Calculated properties

With DFT-HSE06, we obtain for tetragonal Ru3Pt2Ni in #123 (+1.5% equibiaxial strain in (100), other strain components zero) (remark: without LO-TO splitting) a maximum zone-center phonon frequency (no LO-TO splitting) of 243 1/cm.